Simulation summary

Crystal	Symmetry	Method	Magnetization M [μB/atom]
CaTiTa(PO<sub>4</sub>)<sub>3</sub>	R3c, No. 161	r²SCAN+U	0.00
BaMnP	P4/nmm, No. 129	r²SCAN+rVV10	0.00
NH<sub>4</sub>Fe(SO<sub>4</sub>)<sub>2</sub>·2H<sub>2</sub>O	P1, No. 1	r²SCAN+U+rVV10	0.23
La<sub>2</sub>Y<sub>2</sub>In<sub>3</sub>	Cmmm, No. 65	r2SCAN	0.00
V3Ni4As4	Pm	r2SCAN	0.14
Ba<sub>4</sub>MnSn<sub>3</sub>O<sub>12</sub>	Im-3m, No. 229	r²SCAN+U	0.15
Rb2CuFe(CN)6	I4/mmm	r2SCAN	0.06
Pb2NpS4	Pbam	r²SCAN+rVV10	0.43
MgTiMo(PO<sub>4</sub>)<sub>3</sub>	R3c, No. 161	r²SCAN+U	0.17
CePaTi<sub>2</sub>O<sub>8</sub>	I-4, No. 82	r2SCAN	0.08
Rb<sub>2</sub>IrO<sub>2</sub>F<sub>4</sub>	C2/m, No. 12	r2SCAN	0.00
Ti<sub>5</sub>Bi<sub>2</sub>As<sub>2</sub>	Cmce, No. 64	r2SCAN	0.00
Y5NiBi2	Pnma	r²SCAN+rVV10	0.15
Sc<sub>4</sub>FeAu	C2/c, No. 15	r2SCAN	0.00
Y<sub>3</sub>Mn<sub>2</sub>Ni<sub>7</sub>	R-3m, No. 166	r2SCAN	0.00
Ni<sub>4</sub>Pt<sub>5</sub>	P1, No. 1	r2SCAN	0.59